Simulation summary

Within r2SCAN, Ag$_2$CdSiSe$_3$S (space group Cm) (remark: the crystal is unstable) is found to have an energy cost of selenium loss to the elemental solid of 0.27 eV per Se atom.